Compound & Symmetry & Functional & Calculated minimum direct energy gap [eV] \\
\hline
Ge$_6$SSe$_4$Te & Cm, no. 8 & MN12-SX & 1.261 \\